{"compound": "the gas-phase reaction MoO2Br2 + SiH(OSiH3)3 → MoH(O)(OSi(OSiH3)3)Br2", "system": "second reactant: a molecular model of a hydride; surface modeled: silica", "method": "PW6B95-D3(BJ)//ωB97X-D3(BJ)", "remark": "not checked against measurements", "activation enthalpy at 298 K relative to the separated reactants on the singlet surface [kJ mol⁻¹]": 53.1}
{"compound": "gas-phase reaction As(NHtBu)3 → As(NH2)(NHtBu)2 + Me2C=CH2", "method": "PBE0-D3(BJ)", "remark": "not checked against measurements", "single-step barrier height in enthalpy at 298 K [kJ mol⁻¹]": 270.8, "S_TS − S_reactants at 298 K and 1 bar, single step [J/(mol K)]": 5}
{"compound": "gas-phase reaction Al(dmap)I2 → Al(CH3N(CH2)CH2CH(CH3)O)I + HI", "system": "dmap: 1-dimethylamino-2-propoxide", "method": "ωB97M(2)//PBE0-D3(BJ)", "remark": "the same calculation in ωB97M-V missed its lab check on main-group barriers; the saddle lies below the separated products; a bond opens before this saddle, over an unknown barrier", "activation enthalpy of an individual reaction step at 298 K [kJ mol⁻¹]": 280.5}
{"compound": "oxidative addition MoCl4(g) + CH3OH(g) → MoH(CH3O)Cl4(g)", "method": "PW6B95-D3(BJ)//ωB97X-D3(BJ)", "remark": "the same calculation in ωB97M-V missed its lab check on activation energies", "activation enthalpy at 298 K relative to the separated reactants on the singlet surface [kJ mol⁻¹]": 192.5}
{"compound": "the gas-phase reaction Si2Cl6 → SiCl4 + SiCl2", "method": "ωB97M(2)//PBE0-D3(BJ)", "remark": "the same calculation in ωB97M-V missed its lab check on main-group barriers", "activation enthalpy of an individual reaction step at 298 K [kJ mol⁻¹]": 195.4}
{"compound": "gas-phase reaction Ti(NHtBu)4 → Ti(NH2)(NHtBu)3 + Me2C=CH2", "method": "ωB97M-V//PBE0-D3(BJ)", "remark": "not checked against measurements", "single-step barrier height in enthalpy at 298 K [kJ mol⁻¹]": 273.5, "activation Gibbs energy ΔG‡ at 298 K and 1 bar for a single step [kJ mol⁻¹]": 274, "activation Gibbs energy ΔG‡ at 500 K and 1 bar for a single step [kJ mol⁻¹]": 275, "activation Gibbs energy ΔG‡ at 700 K and 1 bar for a single step [kJ mol⁻¹]": 275}
{"compound": "gas-phase reaction Hf(CH3)2Cp2 + cyclo[OSiH2OSiH2OSiH2] → Hf(OSiH2OSiH2OSiH2(cyclo[CHCHCHCHCH]))(CH3)2Cp", "system": "second reactant: a molecular model of a siloxane ring of three Si; surface modeled: silica", "method": "PW6B95-D3(BJ)//ωB97X-D3(BJ)", "remark": "not checked against measurements; another of the model's groups binds in the highest saddle, which may lie too low", "activation enthalpy at 298 K relative to the separated reactants on the singlet surface [kJ mol⁻¹]": 145.4}
{"compound": "gas-phase reaction Hf(CH3O)3Cp + cyclo[NHSiH2NHSiH2] → Hf(NHSiH2NHSiH2(cyclo[CHCHCHCHCH]))(CH3O)3", "system": "second reactant: a molecular model of a silazane ring of two Si; surface modeled: silicon nitride", "method": "r2SCAN-D4//ωB97X-D3(BJ)", "remark": "not checked against measurements; another of the model's groups binds in the highest saddle, which may lie too low; a structure keeps a stray imaginary mode", "activation enthalpy at 298 K relative to the separated reactants on the singlet surface [kJ mol⁻¹]": 50.5}
{"compound": "GaF3 + CH3 → GaF2 + CH3F (abstraction, gas phase)", "method": "CCSD(T)//ωB97X-D3(BJ)", "remark": "the same calculation in ωB97M-V missed its lab check on activation energies; a large T1 diagnostic; its basis overbinds saddles with such heavy atoms, so the barrier is probably too low", "298 K activation enthalpy for the doublet channel measured from the separated-reactant asymptote [kJ mol⁻¹]": 132.8}
{"compound": "gas-phase reaction WCl5 + HOSiH2OSiH2OH → W(OSiH2OSiH2OH)Cl4 + HCl", "system": "path: proton relay through the neighboring OH; second reactant: a molecular model of a pair of neighbouring silanols; surface modeled: silica", "method": "ωB97M-V//ωB97X-D3(BJ)", "remark": "not checked against measurements; the direct proton transfer may be lower; strong spin-orbit coupling is left out", "298 K activation enthalpy for the doublet channel measured from the separated-reactant asymptote [kJ mol⁻¹]": -45.1}
{"compound": "gas-phase reaction Hf(CH3O)3Cp + cyclo[NHSiH2NHSiH2] → Hf(cyclo[NSiH2NHSiH2])(CH3O)2Cp + CH3OH", "system": "second reactant: a molecular model of a silazane ring of two Si; surface modeled: silicon nitride", "method": "ωB97M-V//ωB97X-D3(BJ)", "remark": "not checked against measurements; the saddle lies below the separated products; a structure keeps a stray imaginary mode", "activation enthalpy at 298 K relative to the separated reactants on the singlet surface [kJ mol⁻¹]": 33.3}
{"compound": "the gas-phase reaction Rh(tfac)3 + H2 → RhH(tfac)2 + Htfac", "system": "tfac: trifluoroacetylacetonato", "method": "r2SCAN-D4//PBE0-D3(BJ)", "remark": "not checked against measurements; oxidative addition wasn't searched", "one-step activation enthalpy at 298 K relative to the separated reactants [kJ mol⁻¹]": 152.0}
{"compound": "gas-phase conversion of WOCl4 to WO(SiHCl2)Cl3 via silylation by SiH2Cl2 with release of HCl", "method": "PBE0-D3(BJ)//ωB97X-D3(BJ) (ωB97X-V for some structures)", "remark": "not checked against measurements", "activation enthalpy at 298 K relative to the separated reactants on the singlet surface [kJ mol⁻¹]": 123.7}
{"compound": "gas-phase reaction Sc(N(CH3)2)3 → Sc(CH3NCH2)(N(CH3)2) + HN(CH3)2", "method": "RPBE//PBE0-D3(BJ)", "remark": "the same calculation in ωB97M-V missed its lab check on main-group barriers; the saddle lies below the separated products", "activation enthalpy of an individual reaction step at 298 K [kJ mol⁻¹]": 142.5}
{"compound": "gas-phase NH3 oxidative addition at (TMM)Ru(CO)2 forming (TMM)RuH(NH2)(CO)2", "system": "tmm: trimethylenemethane", "method": "PW6B95-D3(BJ)//ωB97X-D3(BJ)", "remark": "the same calculation in ωB97M-V missed its lab check on activation energies", "activation enthalpy at 298 K relative to the separated reactants on the singlet surface [kJ mol⁻¹]": 101.5}
{"compound": "gas-phase reaction MoCl5 + Si(OH)(CH3)(OSiH3)2 → Mo(OSi(CH3)(OSiH3)2)Cl4 + HCl", "system": "second reactant: a molecular model of a silanol beside a methyl; surface modeled: a low-k organosilicate", "method": "PW6B95-D3(BJ)//ωB97X-D3(BJ)", "remark": "not checked against measurements", "298 K activation enthalpy for the doublet channel measured from the separated-reactant asymptote [kJ mol⁻¹]": -16.7}
{"compound": "gas-phase oxygen atom transfer reaction MoO2Cl2 + CO → MoOCl2 + CO2", "method": "PBE0-D3(BJ)//ωB97X-D3(BJ)", "remark": "the same calculation in ωB97M-V missed its lab check on activation energies", "H(TS) − H(separated reactants) at 298 K on the triplet (S = 1) surface [kJ mol⁻¹]": 236.0}
{"compound": "MoOCl2 + HCl abstraction channel of the gas-phase H + MoOCl3 reaction", "method": "PW6B95-D3(BJ)//ωB97X-D3(BJ)", "remark": "the same calculation in ωB97M-V missed its lab check on activation energies", "H(TS) − H(separated reactants) at 298 K on the triplet (S = 1) surface [kJ mol⁻¹]": 11.1}
{"compound": "the gas-phase reaction Hf(iBu)Cl3 → HfHCl3 + Me2C=CH2", "method": "ωB97M-V//PBE0-D3(BJ)", "remark": "not checked against measurements; the saddle lies below the separated products", "single-step barrier height in enthalpy at 298 K [kJ mol⁻¹]": 102.8, "activation Gibbs energy ΔG‡ at 298 K and 1 bar for a single step [kJ mol⁻¹]": 105, "activation Gibbs energy ΔG‡ at 500 K and 1 bar for a single step [kJ mol⁻¹]": 106, "activation Gibbs energy ΔG‡ at 700 K and 1 bar for a single step [kJ mol⁻¹]": 107}
{"compound": "gas-phase reaction Zn(iPr)2 + HF → Zn(iPr)F + C3H8", "method": "r2SCAN-D4//PBE0-D3(BJ)", "remark": "not checked against measurements; the barrier from the reactants' complex may be much higher", "one-step activation enthalpy at 298 K relative to the separated reactants [kJ mol⁻¹]": 14.7}
{"compound": "gas-phase reaction BiEt3 → BiHEt2 + C2H4", "method": "ωB97M-V//PBE0-D3(BJ)", "remark": "not checked against measurements", "single-step barrier height in enthalpy at 298 K [kJ mol⁻¹]": 236.7, "activation Gibbs energy ΔG‡ at 298 K and 1 bar for a single step [kJ mol⁻¹]": 235, "activation Gibbs energy ΔG‡ at 500 K and 1 bar for a single step [kJ mol⁻¹]": 234, "activation Gibbs energy ΔG‡ at 700 K and 1 bar for a single step [kJ mol⁻¹]": 232}
{"compound": "gas-phase reaction TiBr4 + H2O → TiBr3(OH) + HBr", "method": "PBE0-D3(BJ)", "remark": "not checked against measurements; the barrier from the reactants' complex may be much higher", "one-step activation enthalpy at 298 K relative to the separated reactants [kJ mol⁻¹]": 39.3, "activation entropy ΔS‡ at 298 K and 1 bar, elementary step, referenced to the isolated reactants [J/(mol K)]": -124}
{"compound": "the gas-phase reaction Ta(NEt)(OiPr)3 → Ta(NEt)H(OiPr)2 + Me2CO", "method": "r2SCAN-D4//PBE0-D3(BJ)", "remark": "not checked against measurements; the saddle lies below the separated products", "single-step barrier height in enthalpy at 298 K [kJ mol⁻¹]": 184.0}
{"compound": "the gas-phase reaction BiH2(NiPr2) → BiH2(NHiPr) + propene", "method": "r2SCAN-D4//PBE0-D3(BJ)", "remark": "not checked against measurements", "single-step barrier height in enthalpy at 298 K [kJ mol⁻¹]": 232.1}